At the GGA-PBEsol level, AlB2-type vanadium diboride (P6/mmm) (under 5 GPa) (remark: without LO-TO splitting) shows a highest phonon wavenumber at q = 0 (without LO–TO splitting) of 963 cm-1.